* hydroxylated α-Al2O3(0001) (15.3 bridging OH/nm²), N atom (in C4H12N2Sb; bonded to 2 C and Sb; accepting an H bond from O; one of 2 alike) of the adsorbed product of the step O-H* + Sb(NMe2)3 → O-Sb(NMe2)2* + HNMe2, adsorbate coverage of 0.73 per nm²: HSE06 ΔSCF on r2SCAN+rVV10 geometries (remark: its lab check passed, but had no case like this; the product may have lower forms; less sure, as electrons probably drifted into a level that the hole pulls down) N 1s binding energy (referenced to the vacuum level of the adsorbate-free surface, calibrated to one measured line) 402.59 eV
* amorphous HfO2 with 6.7 OH per nm², N atom (in C12H33HfN4; bonded to H, 2 C and Hf) of reacted Hf(NEtMe)4 (turned into C12H33HfN4 (with H from the slab, on O)), coverage 0.42 per nm²: r2SCAN ΔSCF on r2SCAN+rVV10 geometries (remark: its lab check passed, but had no case like this; one small patch, and a learned potential made the glass; other products may be lower) N 1s binding energy (referenced to the vacuum level of the adsorbate-free surface, calibrated to one measured line) 404.01 eV